Simulation summary

formula & space group & system & functional & result \\
\hline
trigonal Ca2HgCdS4 & P3m1 & - & HSE06@PBE & calculated band gap 1.71 eV \\
tetragonal Na2Rb3Br5 & I4/mmm & at 2 GPa & PBEsol & calculated smallest direct gap 3.923 eV \\
trigonal Al2GaIn3N6 & P3m1 & +1.5% uniaxial strain along [1-100], other dimensions held & PBEsol & electron effective mass 0.10 m_e \\
CaMgS2 & R-3m & - & PBE & lowest optical phonon at the zone centre (negative if imaginary) 164.3 cm⁻¹; mean electronic relative permittivity 5.247; long-wavelength refractive index (mean over directions) 2.291; birefringence (extraordinary less ordinary index) 0.011 \\